Computed values

At the rev-vdW-DF2//r2SCAN+rVV10 level, a neutral Ga atom on Si's site in biaxially strained (+3.0%) clean Si(001)-(2×1) (2.51 nm² simulation cell) (remark: r2SCAN+rVV10 missed its lab check; a bare dimer is flat rather than buckled in some state; a structure isn't fully relaxed; includes a rearrangement of the surface; on this stretched face a flat dimer may be lower; the reference has a trapped carrier, so it depends on that one's depth) shows an E_seg, 9th → 3rd layer, under a dimer row (negative if favorable) of -0.64 eV and a fourth-layer segregation energy under a dimer row, referenced to the ninth layer, negative if favourable of -1.02 eV. According to HSE06-D3(BJ)//r2SCAN+rVV10, a neutral Pb atom on Ge's site in clean Ge(001) 2×1 (1.28 nm² simulation cell) (remark: r2SCAN+rVV10 missed its lab check; includes a rearrangement of the surface) has an E_seg, 9th → 3rd layer, under a dimer row (negative if favorable) of -0.13 eV and a fourth-layer segregation energy under a dimer row, referenced to the ninth layer, negative if favourable of 0.09 eV.